Te-site Sb (Sb(Te)) in Ga₄TeSeS₂ (space group P3m1) (sublattice concentration 1/4) was studied in PBE+D3(BJ), where its substitution energy E_sub equals 0.88 eV. S-site I (I(S)) (site 4 of 5) in Sn₂TaS₅Se (space group P3m1) (sublattice concentration 1/20) was studied in r²SCAN+D3(BJ), where its substitution energy E_sub equals 0.18 eV. Within r2SCAN, W₃TaTi₂ (112̄0) (space group P3m1) (4.5 Å thick film) is found to have a surface energy σ of 2.75 J m-2. HfSiC₂ (space group R3m) was studied in r²SCAN+rVV10, where its calculated largest gap near EF equals 1.591 eV and its calculated occupied-unoccupied gap equals 1.591 eV. Ruddlesden-Popper barium orthostannate (space group I4/mmm) was studied in HSE06@PBE, where its calculated smallest direct gap equals 4.673 eV. A neutral Hf vacancy (V(Hf)) in 1T-hafnium disulfide (27-atom supercell at -3% equibiaxial strain parallel to (0001), Hf-rich growth conditions) was studied in vdW-DF2 (remark: doubtful: it includes the strain energy of another functional's geometry), where its ΔEf equals 6.63 eV. A sheet of Sn4Se5S3 (space group Cm) (2 layers) was studied in HSE06@PBE, where its calculated electronic band gap equals 1.38 eV. GeSi₃C₃Sn (space group P3m1) was studied in LDA, where its density of electronic states g(E) within roughly 0.4 eV on either side of the Fermi level equals 0.144 states/eV per atom. Within RPBE, CuNiCo (112̄0) (space group P3m1) (3.7 Å thick film) is found to have a work function of 3.98 eV. Within PBEsol, AlInPAs (010) (space group Pm) (6.1 Å thick film) is found to have a mean nearest-neighbour distance of 2.429 Å, a film thickness (nucleus to nucleus) of 4.585 Å and a min. internuclear distance of 2.333 Å. The neutral O interstitial (Oᵢ) in Co₄Zr₆GeSi₅ (space group Cm) (48-atom simulation cell) was studied in PBEsol, where its largest atomic shift in the host crystal equals 0.270 Å. Within PBE, CdZn3S2Se2 (space group P3m1) is found to have a length of lattice vector a of 4.026 Å and a cell parameter along the c axis of 13.23 Å. Within PBEsol, OsMg₂H₆ (111) (space group Fm3̄m) (7.6 Å thick film) is found to have an electron affinity (EA) of 2.02 eV. Within HSEsol, rhodium(III) sulfide (0001) (space group R3̄c) (7.9 Å thick film) is found to have an electron affinity (EA) of 4.94 eV. Within HSE06, Al4PAs3 (space group Pmm2) is found to have a calculated electronic band gap of 2.09 eV. titanium dioxide-B (110) (3.6 Å thick film) was studied in Buckingham (force field), where its surface energy σ equals 1.11 J m-2. When TiO2 (rutile, P42/mnm) is measured, the mean surface energy is 2.2 J/m² (surface enthalpy).